Computed values

r²SCAN with HSE06 band edges run on LaTe/GaN(10-10) interface (remark: this method failed its lab check) finished: n-type Schottky barrier = 1.14 eV, p-type Schottky barrier = 2.01 eV
r²SCAN+rVV10 run on P63/mmc Ti3SiC2(0001) on P-4m2 Ga2AsP(100) [zincblende (110)] finished: shortest interatomic distance across the interface = 2.39 angstrom, interface dipole = 0.39 eV
r²SCAN with HSE06 band edges run on largely disordered PtZr–ZrO2 interface, with 2 interfacial O atoms per nm² (remark: a learned potential made the glass; doubtful) finished: p-type Schottky barrier = 4.204 eV
r²SCAN+rVV10 run on P63/mmc La(0001) on Pm-3m Ca3BiN(110) finished: shortest interatomic distance across the interface = 2.35 angstrom, interface dipole = 2.26 eV